Calculated properties

When gaseous GeH(OH2) (name: aquahydridogermanium) is calculated with ωB97M-V//ωB97X-D3(BJ) (remark: not checked against measurements), the EA (adiabatic, anion made up of loosely associated fragments) is 1.03 eV.
We ran r²SCAN+rVV10 on Br-substituted hydroxylated β-Ga₂O₃(010) (0.7 OH/nm² replaced, out of 5.8 terminal and 5.8 bridging OH/nm²) (in-plane supercell area: 1.37 nm2) (remark: from a provisional projection) and found that its pre-modification mean ICOHP of the back bonds to O that survive, at surface Ga that becomes bonded to 1 added Br is -4.88 eV and its bond-averaged ICOHP for intact back bonds from surface Ga with 1 added Br to neighboring O, after modification is -4.77 eV.
We ran r²SCAN+rVV10 on the reaction Hf-O + H2O → Hf-OH + H-O of one molecule with one Hf-O bond in amorphous HfSiO₄ network (at a representative 1.98 Å Hf–O bond, with the attacked Hf coordinated by 6 O, and the leaving O by 1 Si and 1 Hf at 134° to that bond) (remark: barely checked against measurements; a learned potential made the glass; other bonds change too; probably about 0.2 eV too low, to judge by coupled cluster on molecules; the search is unsure in glasses with a metal; includes the molecule's move from another atom, where it may react more easily; the attacked bond doesn't fully break) and found that its reaction barrier measured from the molecule's most stable state beside the bond is 1.68 eV.
We ran HSE06 ΔSCF on r²SCAN geometries on an In atom (with a share of the trapped electrons; neighbours O at 2.13, 2.29 and 2.50 Å; nearest metal Zn at 3.02 Å; 3.78 Å from the defect) at interstitial H (charge -1; as a hydroxyl; nearest metals Zn at 2.5 Å, In at 2.7 Å, In at 2.9 Å, Zn at 3.0 Å and In at 3.4 Å) in amorphous InGaZnO4 of low density (5.24 g/cm³) (remark: not checked against measurements; a learned potential made the glass; the structure isn't a minimum in HSE06; it may ionize in a larger cell; metals trap two of the electrons, and in HSE06 such forms are almost never as stable as charge +1; without the cell's charged background, about 0.2 eV higher per unit of positive charge) and found that its In 3d chemical shift in binding energy, referenced to the average of all In sites in the defect-free film is -1.45 eV.
When Ti on Zr's site in a stack of monoclinic ZrO2(010) between TiN(001) electrodes with 5.5 more O per nm² (3.1 Å from the electrode's outer plane at interface 1, in the monoclinic ZrO2, at a site bonded to 7 O, 9.2×10¹³ per cm²) is calculated with r2SCAN (remark: one site in one model; not checked against measurements), the formation energy at the electrode's Fermi level (against hcp Ti and hcp Zr) is 1.31 eV.
We ran r²SCAN+rVV10 on one Pd atom on free-standing monolayer h-BN with a single B vacancy, at 4% biaxial tension (remark: this method missed its lab check) and found that its E_ads at the most favorable site, referenced to the isolated atom, positive for binding is 6.06 eV, its energy of the transition state for crossing the sheet, with the free atom as zero is -5.08 eV, its adsorption energy at the most stable site relative to bulk Pd, negative if more stable than the bulk is -1.62 eV, its formation energy of the pass-through transition state, referenced to bulk Pd is -0.64 eV, its relative energy of the deepest site (zero: adatom on pristine sheet) is -4.55 eV and its transition-state energy of through-layer migration, adatom on the pristine layer as reference is -3.58 eV.
We ran B2GP-PLYP-D3(BJ)//ωB97X-D3(BJ) on the gas-phase dissociative electron attachment e⁻ + Ta(O)H → TaH⁻ + O (remark: not checked against measurements; a ground state's spin is unsure) and found that its reaction threshold energy from thermochemistry at 0 K is 7.52 eV.
We ran r²SCAN+rVV10 on MoO2Br2 adsorbed on a full inhibitor layer of acetylacetone (enol) (bound by Hacac → C5H7O2* + ½ H2; 3.4 per nm²) on clean TiN(100) (1.78 nm² periodic slab model) (remark: not checked against measurements; its electronic state is in doubt; the adsorbed precursor is ionized, so this holds only at about one per cell) and found that its molecular ΔE_ads (negative for binding) is -1.16 eV.
We ran HSE06 on Ga on In's site in bixbyite In2O3 (Ia-3) (charge +1, spin 1/2, on the In site with 6 O at a mean 2.18 Å, about C1 symmetry, nucleus: Ga with 6 O at 1.97 to 2.13 Å, part of the defect, 2.13 Å from the atom with the most spin) (remark: the isotropic part lacks core polarization) and found that its smallest-magnitude principal value of the ⁶⁹Ga hyperfine tensor is -44.2 MHz, its middle principal value of A(⁶⁹Ga) by magnitude is -45.5 MHz and its ⁶⁹Ga principal hyperfine coupling constant (largest in magnitude) is -46.9 MHz.
When gaseous Ni(PF3)4 (10 Pa partial pressure, N₂ buffer gas at 100 Pa) is calculated with unimolecular rate theory on ωB97M(2)//PBE0-D3(BJ) (remark: the same calculation in ωB97M-V missed its lab check on main-group rates), the log10 of an upper bound on the summed rates of all one-step unimolecular decomposition channels in s⁻¹ at 100 °C is -5.7, the log10 of an upper bound on the summed rates of all one-step unimolecular decomposition channels in s⁻¹ at 200 °C is -0.1, the log10 of an upper bound on the summed rates of all one-step unimolecular decomposition channels in s⁻¹ at 300 °C is 3.6, the log10 of an upper bound on the summed rates of all one-step unimolecular decomposition channels in s⁻¹ at 400 °C is 5.8 and the conservative (lower-bound) decomposition temperature, total one-step unimolecular rate of 0.01 s⁻¹ is 160 °C.
We ran rev-vdW-DF2//r²SCAN+rVV10 on the reaction O-[C3H9Si]* + MoOCl4 → O-MoCl4(O[C3H9Si])* at a full inhibitor layer of (dimethylamino)trimethylsilane (bound by SiMe3(NMe2) + H* → SiC3H9* + C2H7N; 2.7 per nm²) on amorphous Al2O3 with 7.2 OH per nm² (1.11 nm² cell) (remark: not checked against measurements; one patch of a glass that a learned potential made; the slab has a lower form) and found that its reaction energy with the products still adsorbed, referenced to the separated reactants is -0.80 eV.
When a Zn atom (neighbours O at 1.97, 2.01, 2.01 and 2.05 Å; H at 1.76 Å; nearest metal Zn at 2.97 Å; 1.76 Å from the defect) at interstitial H (charge 0; as H on metal; nearest metals Zn at 1.8 Å, Zn at 2.4 Å, Zn at 2.4 Å, Zn at 2.7 Å and Zn at 3.1 Å) in amorphous multicomponent oxide with In, Ga and Zn cations in a mole ratio of 1:1:2 is calculated with HSE06 on r²SCAN geometries (remark: a learned potential made the glass; the isotropic part lacks core polarization; this form is never the stable one in HSE06), the ⁶⁷Zn Fermi contact coupling constant is -54.8 MHz, the zinc-67 principal hyperfine parameter A of smallest magnitude is -36.8 MHz, the ⁶⁷Zn hyperfine coupling A_yy (intermediate-magnitude principal value) is -58.9 MHz and the ⁶⁷Zn hyperfine principal value (largest in magnitude) is -68.6 MHz.
We ran transition-state theory on optB88-vdW//r²SCAN+rVV10 on the reaction O-H* + Hf(NMe2)4 → O-Hf(NMe2)3* + HNMe2 (Hf(NMe2)4 = tetrakis(dimethylamido)hafnium) at a full inhibitor layer of ethanol (bound by EtOH + OH* → C2H5O* + H2O; 3.4 per nm²), less one molecule per cell, on amorphous MoO₃ slab with a surface OH density of 4.1 per nm², modeling the native oxide on molybdenum (1.46 nm² slab cell, gas phase at 10 Pa) (remark: not checked against measurements; may be too low, as electrons probably enter the slab's coarsely sampled conduction band; one patch of a glass that a learned potential made; with estimated vibrations) and found that its E_a,des of the gaseous product at 250 °C (Arrhenius) is 1.00 eV and its log10 of the rate coefficient for desorption of the gaseous product in s⁻¹ at 250 °C is 9.1.
We ran r²SCAN+rVV10 on an unsupported 6-cation-layer HfO₂ (100) slab cleaved from the antipolar Pbca phase (orientation given for a 10.0 × 5.2 × 5.0 Å bulk cell, each surface carrying 1 adsorbed HCl per 26 Å²) (remark: not checked against measurements) and found that its average bond length in cation layer 1 from the surface (averaged over both surfaces) is 2.135 Å, its average bond length in cation layer 2 from the surface (averaged over both surfaces) is 2.130 Å and its average bond length in cation layer 3 from the surface (averaged over both surfaces) is 2.133 Å.
When a Hf atom (in Cl3Hf; bonded to 3 Cl, and to 3 O of the surface) of the adsorbed product of the step O-H* + HfCl4 → O-HfCl3* + HCl on monoclinic ZrO₂(1̄11) hydroxylated to 4.5 bridged OH groups/nm² (at a coverage of 0.75/nm²) is calculated with r²SCAN on r²SCAN+rVV10 geometries (remark: the product may have lower forms), the ground-state q_Bader(Hf) is 2.50 e, the q_Bader(Hf) with the core hole (hole charge included) is 2.57 e and the increase in the adsorbate's Bader electron population with the core hole (an overestimate of the charge transfer) is 0.50.
When the reaction SiMe3(NHSiMe3) → Si2C5H16N* + CH3* (SiMe3(NHSiMe3) = hexamethyldisilazane) on clean Ru(0001) (1.01 nm² slab cell, gas phase at 10 Pa) is calculated with transition-state theory on optB88-vdW//r²SCAN+rVV10 (remark: r2SCAN+rVV10 missed its lab check on sticking probabilities; with estimated vibrations), the base-10 logarithm of the unimolecular rate constant from the adsorbed state in s⁻¹ at 250 °C is 3.8.
We ran r²SCAN+rVV10 with PBEsol's Born charges and ε∞ on rutile-type TiO₂ with 2 substitutional Al on the Ti sublattice and 1 vacancy on the O sublattice per 16-formula-unit cell (lowest arrangement found, (001) film clamped to the lattice of RuO2, space group Fmm2, the ideal rutile cell's axes a ≤ b, single domain at 0 K and fixed strain) (remark: this method missed its lab check; the rutile cell can't hold a distortion that may lower it; functionals disagree on whether it's polar; the cell is polar, so this may be a frozen ferroelectric's response; undoped rutile TiO2 comes out much too soft) and found that its out-of-plane dielectric constant between fields of ±1 MV/cm is 190, its out-of-plane induced polarization at 1 MV/cm is 16.72 μC/cm2 and its dielectric energy storage density under a field of 1 MV/cm perpendicular to the film is 6.79 J/cm³.
We ran PBEsol ΔSCF on r²SCAN+rVV10 geometries on a C atom (in C12H34N4Zr; bonded to 3 H and C; 1.3 Å above the adsorbate-free surface's top heavy atom; one of 3 alike) of reacted Zr(NEtMe)4 (turned into C12H34N4Zr (with H2 from the slab, on O)) on non-crystalline SiO₂ carrying 4.1 OH per nm² of surface (at a coverage of 0.69/nm²) (remark: not checked against measurements; one small patch, and a learned potential made the glass; the surface is metastable, as it has a lower form; other products may be lower) and found that its core-level C 1s binding-energy shift (relative to C bonded to 3 H and C in gaseous Zr(NEtMe)4) is 0.46 eV.
When OH adsorbed on bare MgO(100) (coverage 0.71 per nm², intact) is calculated with r²SCAN+rVV10, the E_def,surf is 0.45 eV, the E(adsorbate in adsorbed geometry) − E(relaxed free adsorbate) is 0.00 eV, the interaction energy of the deformed adsorbate and surface is -1.62 eV, the nonlocal dispersion component of E_ads is -0.09 eV, the zero-point energy change upon adsorption (ΔZPE) is 0.12 eV and the highest harmonic vibrational frequency of the adsorbate is 3793 1/cm.
When the reaction Si-O + H2O → Si-OH + H-O of one molecule with one Si-O bond in amorphous ZrSiO4 (at one 1.67 Å bond picked as typical, with the attacked Si bonded to 4 O, and the leaving O to 1 Si and 2 Zr at angles of 126° and 129° to the bond, in the product) is calculated with r²SCAN+rVV10 (remark: a learned potential made the glass; other bonds change too; the attacked bond doesn't fully break), the leaving-group distance d(Si–O_lg) at the attacked Si is 1.78 Å, the Si···O separation of the attacked centre and the guest molecule's O is 1.75 Å, the distance of the transferred hydrogen atom from the molecule's oxygen atom is 2.74 Å and the O···H distance (leaving atom to transferred atom) is 0.98 Å.
We ran r²SCAN-D4/SMD//B3LYP-D4 with 12 explicit outer waters on the dissociation of [Ag(C₆H₅N₃)(H₂O)₃]⁺ into [Ag(C₆H₄N₃)(H₂O)], 2 H₂O and H⁺ in aqueous solution (ligand, in any protonation state: benzotriazole) (remark: the same calculation in ωB97M-V/SMD missed its lab check; the method's mean absolute error on like measurements is 2.6 log units) and found that its −log K_a at 25 °C is 2.4.
When the reaction SiHI3* → SiHI2* + I* on Si-terminated ZrSi2(021) (axes c < a < b) is calculated with RPBE//rev-vdW-DF2 (remark: no saddle, as the path falls straight to the products; the reactant is unbound in this method, so this means little; the top lies below the separated reactants or products), the peak energy of the proposed reaction pathway with respect to the adsorbed reactant is -0.20 eV.
When randomly placed P atoms on Si sites in CoSi2 (Fm-3m) (5.8 per 100 lattice sites, or 9% of the Si sites, atoms at rest, averaged over directions) is calculated with LDA + Kubo-Greenwood on PBEsol geometries (remark: not checked against measurements; the extrapolation to zero broadening is over 20% unsure), the residual electrical resistivity is 4.4 μΩ·cm and the ρ_res/c (c = defect concentration) is 0.76 μΩ cm per % of sites.
When the reaction HfCp(NMe2)3 → Hf(C5H5)(NMe2)2* + NMe2* (opening one of the surface's Si-N bonds; HfCp(NMe2)3 = (cyclopentadienyl)tris(dimethylamido)hafnium) on amorphous Si₃N₄ with 4.3 × 10¹⁴ F/cm² and 4.3 × 10¹⁴ NH/cm² (1.16 nm² periodic slab model) is calculated with ωB97M-V//r²SCAN+rVV10 (remark: r2SCAN+rVV10 missed its lab check on barriers; a higher saddle may lie on the way; crowded by its periodic images; its edge-sharing tetrahedra may be unusually reactive; one patch of a glass that a learned potential made; the saddle covers only part of the step; the slab has a lower form), the transition-state level, with the zero of energy at the separated reactants is -0.95 eV.
We ran PBEsol on cubic antiperovskite La₃AlN (crystal structure from r2SCAN) (remark: without dispersion, so weakly bound layers or chains may lie too far apart) and found that its ⟨v_F⟩ is 4.90 ×10⁵ m/s.
We ran r²SCAN+rVV10 on the perovskite polymorph of SrTiO₃ (coherently strained (111) film, biaxial ε_∥ = -0.5%, P1̄ symmetry, referred to pseudocubic axes with c ≥ b ≥ a) (remark: not checked against measurements; functionals disagree on whether it's polar; its symmetry isn't settled; omits the quantum motion that keeps real SrTiO3 non-polar) and found that its ionic dipole moment per unit volume from formal charges is 0.0 μC/cm2.
When Ir on Si's site in diamond cubic Si (Fd-3m) (charge +1, no free-carrier scattering) is calculated with PBEsol (partly with r²SCAN force constants) + T-matrix and Boltzmann transport (remark: the same calculation in r2SCAN missed its lab check on dopants that give free carriers; rough, as it's largely extrapolated to long waves; from a small supercell, whose images affect the defect strongly), the lattice thermal conductivity κ_L (300 K, 1e21 defects/cm³) is 14.6 W/m·K.
When GaN in the P63mc structure containing 6.1×10²⁰ germanium impurities per cubic centimeter on 1.39% of the gallium lattice positions (periodic neutral impurities, r2SCAN lattice of the undoped host, spin-orbit coupling neglected) is calculated with r2SCAN (remark: not checked against measurements), the Fermi energy E_F above the conduction-band minimum (CBM) is 0.964 eV.
When dissolved Ti in Ta (Im-3m) is calculated with r2SCAN (remark: this method missed its lab check on differences between solutes), the equilibrium vacancy-mechanism diffusion activation energy Q, measured from its lowest-energy site is 3.78 eV.
We ran r²SCAN+rVV10 on HfO₂ (polar orthorhombic Pca2₁) doped with Pb on 9.38% of the cation sublattice and charge-balanced by vacancies on 4.69% of O sites (cell and ions relaxed to zero stress, single Hf₂₉Pb₃O₆₁ SQS cell) and found that its average effective coordination number of Pb is 5.6, its average bond distance of Pb to its bonded neighbors is 2.420 Å, its average effective coordination number of Hf is 6.4, its average bond distance of Hf to its bonded neighbors is 2.119 Å, its average effective coordination number of O is 3.2 and its average bond distance of O to its bonded neighbors is 2.125 Å.
We ran HSE06 on r²SCAN+rVV10 geometries on wurtzite AlN with In on 8.33% of the cation sites (stress-free, one quasi-random Al44In4N48 cell, uniform polarization reversal through the layered hexagonal structure) and found that its calculated band gap (at the transition state) is 4.05 eV.
When the aqueous cleavage of the Si-Si bond of SiH2(OH)-SiH2CH3 (a cluster model of carbon-doped silicon) by F⁻ (associative attack at 1 molar etchant, with 3 more water molecules included explicitly) is calculated with PBE0-D3(BJ)/SMD//B3LYP-D4 (remark: this method missed its lab check), the G_rel of the reactant complex (RC) at 25 °C, with the infinitely separated reactants set to zero is 18.0 kJ mol⁻¹, the free-energy difference at 25 °C (first intermediate, an adduct, minus separated reactants) is 41.3 kJ mol⁻¹, the Gibbs free energy of TS2 (Si–Si bond cleavage) relative to the separated reactants at 25 °C is 86.4 kJ mol⁻¹, the ΔG(separated reactants → Int2) at 25 °C, with the bond cleaved and a new substituent on the central atom is 78.4 kJ mol⁻¹, the free energy of the third transition state (2 hydrogen transfers) relative to the isolated reactants at 25 °C is 78.0 kJ mol⁻¹ and the relative free energy of the product complex (PC) at 25 °C, with the sum of the isolated reactants set to zero is -55.0 kJ mol⁻¹.